Computed values

Compound	Case	Functional	Remark	Result
water attack facilitated by H3PO4(aq) on the SiN_x model cluster Si(NH2)F2-N(SiH3)2 with rupture of the Si–N bond	3 further explicit waters, etchant at 1 mol/L, associative path	ωB97M-V/SMD//B3LYP-D4	this method missed its lab check	free energy of the adduct INT4 relative to the isolated reactants at 25 °C -21.4 kJ/mol; ΔG (separated reactants → TS5, H transfer, T = 25 °C) 21.6 kJ/mol; free energy of intermediate 5 (adduct) at 25 °C with respect to the separated reactants -7.4 kJ/mol; G(TS6, Si-N breaking) − G(separated reactants) at 25 °C 18.9 kJ/mol; free energy of the product complex with respect to the isolated reactants at 25 °C -48.0 kJ/mol
HF-mediated Si–N bond cleavage in the Si(NH2)2F-NHSiH3 cluster model of SiN_x in water	2 further explicit waters, etchant at 1 mol/L, associative path	ωB97M-V/SMD//B3LYP-D4	this method missed its lab check	free energy of the adduct INT4 relative to the isolated reactants at 25 °C -46.9 kJ/mol; free energy of the product complex with respect to the isolated reactants at 25 °C -107.6 kJ/mol
the aqueous cleavage of the Si-N bond of Si(NH2)3-NH2 (a cluster model of silicon nitride) by water (helped by HF)	3 further explicit waters, etchant at 1 mol/L, associative path	DLPNO-CCSD(T)/CBS//B3LYP-D4 plus ωB97M-V/SMD solvation	this method missed its lab check	free energy of the adduct INT4 relative to the isolated reactants at 25 °C -3.8 kJ/mol; ΔG‡ of TS3 (step with 2 H transfers) with respect to the separated reactants at 25 °C 6.0 kJ/mol; free energy of intermediate 5 (adduct) at 25 °C with respect to the separated reactants -68.8 kJ/mol; free energy of the Si–N bond-breaking transition state TS4 relative to the isolated reactants at 25 °C -22.8 kJ/mol; free energy of the product complex with respect to the isolated reactants at 25 °C -106.8 kJ/mol
nucleophilic cleavage by F⁻ of the Si–N bond in the Si(NH2)3-NHSi(OH)3 cluster model of Si3N4 in aqueous media	3 further explicit waters, etchant at 1 mol/L, associative path	LC-ωPBE-D3(BJ)/SMD//B3LYP-D4	this method missed its lab check	free energy of the adduct INT4 relative to the isolated reactants at 25 °C 26.5 kJ/mol; ΔG(TS5, Si-N breaking) at 25 °C relative to separated reactants 38.4 kJ/mol; free energy of the product complex with respect to the isolated reactants at 25 °C -26.2 kJ/mol
HF-mediated Ge–O bond scission in the GeO2 model cluster Ge(OH)2F-OGe(OH)3 in water	3 further explicit waters, etchant at 1 mol/L, associative path	LC-ωPBE-D3(BJ)/SMD//B3LYP-D4	this method missed its lab check	free energy of the adduct INT4 relative to the isolated reactants at 25 °C 22.4 kJ/mol; free energy of intermediate 5 (adduct) at 25 °C with respect to the separated reactants 22.0 kJ/mol; G(TS6, Ge-O breaking) − G(separated reactants) at 25 °C 24.7 kJ/mol; free energy of the product complex with respect to the isolated reactants at 25 °C 5.0 kJ/mol
the aqueous cleavage of the Si-N bond of SiF3-NH2 (a cluster model of silicon nitride) by OH⁻	3 further explicit waters, etchant at 1 mol/L, associative path	r²SCAN-D4/SMD//B3LYP-D4	this method missed its lab check	free energy of the adduct INT4 relative to the isolated reactants at 25 °C -68.4 kJ/mol; ΔG(TS5, Si-N breaking) at 25 °C relative to separated reactants -53.1 kJ/mol; free energy of the product complex with respect to the isolated reactants at 25 °C -106.6 kJ/mol
Si–N bond-breaking reaction of Si(NH2)2(OH)-NHSiH3 (a cluster representing silicon nitride) with HF and HCl in water	3 further explicit waters, etchant at 1 mol/L, its parts already together, associative path	ωB97M-V/C-PCM//B3LYP-D4	this method missed its lab check	free energy of the adduct INT4 relative to the isolated reactants at 25 °C -136.3 kJ/mol; ΔG(TS5, Si-N breaking) at 25 °C relative to separated reactants -115.1 kJ/mol; free energy of the product complex with respect to the isolated reactants at 25 °C -150.0 kJ/mol
aqueous oxidation of the Si-H bond of Si(NH2)3-H (a cluster model of hydrogen-rich nitride or polysilazane) by H2O2	3 further explicit waters, etchant at 1 mol/L, multistep oxidation	LC-ωPBE-D3(BJ)/SMD//B3LYP-D4	this method missed its lab check	free energy of the adduct INT4 relative to the isolated reactants at 25 °C -25.1 kJ/mol; Gibbs energy of the fifth transition state relative to the separated reactants (H-O forms, Si-H breaks, O-O breaks and H transfer, 25 °C) 44.9 kJ/mol; free energy of the product complex with respect to the isolated reactants at 25 °C -468.2 kJ/mol
F⁻-induced Si-O bond rupture with NH4⁺ present in the Si(OSiH3)F2-OSiH3 cluster model of SiO2 in aqueous media	3 further explicit waters, etchant at 1 mol/L, its parts already together, associative path	LC-ωPBE-D3(BJ)/SMD//B3LYP-D4	this method missed its lab check	free energy of the adduct INT4 relative to the isolated reactants at 25 °C 36.1 kJ/mol; free energy of the product complex with respect to the isolated reactants at 25 °C 4.6 kJ/mol
splitting of the silicon–nitrogen bond of Si(NH2)2-NH in the Si(NH2)2NH(SiH2NH)2 ring, a molecular model of silicon nitride, on reaction with HF in water	3 further explicit waters, etchant at 1 mol/L, associative path	PBE0-D3(BJ)/SMD//B3LYP-D4	this method missed its lab check	free energy of the adduct INT4 relative to the isolated reactants at 25 °C -9.1 kJ/mol; free energy of the product complex with respect to the isolated reactants at 25 °C -76.8 kJ/mol
aqueous cleavage of the Sn-O bond of Sn(CH3)(OH)2-OSn(OH)2CH3 (a cluster model of a tin-oxo resist) by two HF	3 further explicit waters, etchant at 1 mol/L, its parts already together, a path on which the metal first binds the new group	ωB97M-V/SMD//B3LYP-D4	this method missed its lab check; includes the metal's uptake of water; the metal may hold too few waters; forms with a further bridge, which can be much lower, were left out	Gibbs energy of the fourth intermediate relative to the separated reactants (with the bond whole and a new group other than water on the metal, 25 °C) -66.4 kJ/mol; ΔG(TS5, Sn-O breaking) at 25 °C relative to separated reactants -37.7 kJ/mol; free energy of the product complex with respect to the isolated reactants at 25 °C -47.7 kJ/mol
the aqueous cleavage of the Si-N bond of Si(NH2)2F-NHSiH3 (a cluster model of silicon nitride) by water	6 further explicit waters, in pure water, associative path	PBE0-D3(BJ)/SMD//B3LYP-D4	this method missed its lab check	free energy of the adduct INT4 relative to the isolated reactants at 25 °C 13.0 kJ/mol; free energy of intermediate 5 (adduct) at 25 °C with respect to the separated reactants 3.3 kJ/mol; G(TS6, Si-N breaking) − G(separated reactants) at 25 °C 11.3 kJ/mol; free energy of the product complex with respect to the isolated reactants at 25 °C -50.2 kJ/mol
aqueous cleavage of the Si-N bond of Si(NH2)2F-NHSiH3 (a cluster model of silicon nitride) by NH2OH (by its O)	3 further explicit waters, etchant at 1 mol/L, associative path	r²SCAN-D4/SMD//B3LYP-D4	this method missed its lab check	free energy of the adduct INT4 relative to the isolated reactants at 25 °C -11.2 kJ/mol; Gibbs energy of the fifth transition state relative to the separated reactants (Si-O forms, 25 °C) 19.5 kJ/mol; free energy of intermediate 5 (adduct) at 25 °C with respect to the separated reactants -46.5 kJ/mol; ΔG(INT6) vs. separated reactants (adduct, 25 °C) 3.1 kJ/mol; ΔG(INT7) vs. separated reactants (adduct, 25 °C) -3.8 kJ/mol; Gibbs energy of the eighth transition state relative to the separated reactants (Si-N breaks, 25 °C) 1.7 kJ/mol
the aqueous cleavage of the Si-N bond of Si(NH2)2(OH)-NHSiH3 (a cluster model of silicon nitride) by water (helped by F⁻)	3 further explicit waters, etchant at 1 mol/L, associative path	ωB97M-V/SMD//B3LYP-D4	this method missed its lab check	free energy of the adduct INT4 relative to the isolated reactants at 25 °C 23.6 kJ/mol; ΔG(TS5, Si-N breaking) at 25 °C relative to separated reactants 42.7 kJ/mol; free energy of the product complex with respect to the isolated reactants at 25 °C -8.9 kJ/mol
the aqueous cleavage of the Si-N bond of Si(NH2)2F-NHSiH3 (a cluster model of silicon nitride) by water (helped by H2SO4)	3 further explicit waters, etchant at 1 mol/L, its parts already together, associative path	LC-ωPBE-D3(BJ)/SMD//B3LYP-D4	this method missed its lab check	free energy of the adduct INT4 relative to the isolated reactants at 25 °C -73.6 kJ/mol; relative Gibbs free energy of TS5 (2 H transfers, 25 °C, separated reactants = 0) -63.2 kJ/mol; free energy of intermediate 5 (adduct) at 25 °C with respect to the separated reactants -120.6 kJ/mol; G(TS6, Si-O breaking) − G(separated reactants) at 25 °C -49.6 kJ/mol; ΔG(INT6) vs. separated reactants (adduct, 25 °C) -61.7 kJ/mol; Gibbs energy of the seventh transition state relative to the separated reactants (Si-O forms, 25 °C) -46.6 kJ/mol
Si(OSiH3)F2–OSiH3 + H2O (aqueous Si–O cleavage assisted by HF, SiO2 cluster model)	3 further explicit waters, etchant at 1 mol/L, associative path	r²SCAN-D4/SMD//B3LYP-D4	this method missed its lab check	free energy of the adduct INT4 relative to the isolated reactants at 25 °C 52.5 kJ/mol; free energy of the Si–O bond-breaking transition state TS4 relative to the isolated reactants at 25 °C 50.6 kJ/mol; free energy of the product complex with respect to the isolated reactants at 25 °C 28.9 kJ/mol
the aqueous cleavage of the Si-N bond of Si(NH2)3-NHSi(OH)3 (a cluster model of silicon nitride) by HF with H3O⁺	3 further explicit waters, etchant at 1 mol/L, its parts already together, associative path	PBE0-D3(BJ)/SMD//B3LYP-D4	this method missed its lab check	free energy of the adduct INT4 relative to the isolated reactants at 25 °C -150.7 kJ/mol; relative Gibbs free energy of TS5 (2 H transfers, 25 °C, separated reactants = 0) -83.0 kJ/mol; free energy of intermediate 5 (adduct) at 25 °C with respect to the separated reactants -120.9 kJ/mol; Gibbs energy of the sixth transition state relative to the separated reactants (2 H transfers, 25 °C) -110.3 kJ/mol; ΔG(INT6) vs. separated reactants (adduct, 25 °C) -144.4 kJ/mol; ΔG(INT7) vs. separated reactants (adduct, 25 °C) -130.4 kJ/mol
the aqueous cleavage of the Si-O bond of Si(NH2)2(OH)-OSiH3 (a cluster model of silicon oxynitride) by water (helped by H3PO4)	3 further explicit waters, etchant at 1 mol/L, associative path	PBE0-D3(BJ)/SMD//B3LYP-D4	this method missed its lab check	free energy of the adduct INT4 relative to the isolated reactants at 25 °C -49.6 kJ/mol; ΔG(TS5, Si-O breaking) at 25 °C relative to separated reactants -18.7 kJ/mol; free energy of intermediate 5 (adduct) at 25 °C with respect to the separated reactants -55.5 kJ/mol; Gibbs energy of the sixth transition state relative to the separated reactants (Si-O forms, 25 °C) -4.6 kJ/mol; ΔG(INT6) vs. separated reactants (adduct, 25 °C) -38.1 kJ/mol; ΔG(INT7) vs. separated reactants (adduct, 25 °C) -26.9 kJ/mol
Si-N bond breaking by acid hydrolysis (H3O⁺ in water, Si3N4 cluster model Si(NHSiH3)(NH2)2-NHSiH3)	3 further explicit waters, etchant at 1 mol/L, associative path	PBE0-D3(BJ)/SMD//B3LYP-D4	this method missed its lab check	free energy of the adduct INT4 relative to the isolated reactants at 25 °C -39.4 kJ/mol; ΔG(TS5, Si-N breaking) at 25 °C relative to separated reactants -27.6 kJ/mol; free energy of the product complex with respect to the isolated reactants at 25 °C -95.9 kJ/mol
the aqueous cleavage of the Si-N bond of SiF3-NHSiH3 (a cluster model of silicon nitride) by water (helped by ethylenediamine)	3 further explicit waters, etchant at 1 mol/L, associative path	LC-ωPBE-D3(BJ)/SMD//B3LYP-D4	this method missed its lab check	free energy of the adduct INT4 relative to the isolated reactants at 25 °C -24.2 kJ/mol; free energy of the product complex with respect to the isolated reactants at 25 °C -76.3 kJ/mol
Si-N cleavage by F⁻(aq) + NH4⁺(aq) in Si(NH2)2(OH)-NHSiH3 (SiN cluster model)	3 further explicit waters, etchant at 1 mol/L, its parts already together, associative path	ωB97M-V/C-PCM//B3LYP-D4	this method missed its lab check	free energy of the adduct INT4 relative to the isolated reactants at 25 °C 24.8 kJ/mol; ΔG(TS5, Si-N breaking) at 25 °C relative to separated reactants 30.0 kJ/mol; free energy of the product complex with respect to the isolated reactants at 25 °C -31.6 kJ/mol
aqueous SiF3-OSiH3 + H2PO4⁻ reaction (Si–O cleavage, SiO2 cluster model)	3 further explicit waters, etchant at 1 mol/L, associative path	ωB97M-V/SMD//B3LYP-D4	this method missed its lab check	free energy of the adduct INT4 relative to the isolated reactants at 25 °C -4.3 kJ/mol; ΔG(TS5, Si-O breaking) at 25 °C relative to separated reactants 9.5 kJ/mol; free energy of the product complex with respect to the isolated reactants at 25 °C -5.1 kJ/mol
wet-etch step in which aqueous HF2⁻ and NH4⁺ together break the Si-O bond of the SiO2 model Si(OH)F2-OSiH3	3 further explicit waters, etchant at 1 mol/L, its parts already together, associative path	LC-ωPBE-D3(BJ)/SMD//B3LYP-D4	this method missed its lab check	free energy of the adduct INT4 relative to the isolated reactants at 25 °C 7.1 kJ/mol; ΔG(TS5, Si-O breaking) at 25 °C relative to separated reactants 12.1 kJ/mol; free energy of the product complex with respect to the isolated reactants at 25 °C -5.8 kJ/mol
aqueous Si(NH2)3-OSiH3 + HF + H3O⁺ reaction (Si–O cleavage, silicon oxynitride cluster model)	3 further explicit waters, etchant at 1 mol/L, its parts already together, associative path	PBE0-D3(BJ)/SMD//B3LYP-D4	this method missed its lab check	free energy of the adduct INT4 relative to the isolated reactants at 25 °C -84.3 kJ/mol; ΔG (separated reactants → TS5, H transfer, T = 25 °C) -72.6 kJ/mol; free energy of intermediate 5 (adduct) at 25 °C with respect to the separated reactants -70.3 kJ/mol; G(TS6, Si-O breaking) − G(separated reactants) at 25 °C -63.8 kJ/mol; free energy of the product complex with respect to the isolated reactants at 25 °C -143.5 kJ/mol